LaY(BF4)6 in R-3 | DFT-r2SCAN | net spin moment 0.0 Bohr magnetons per atom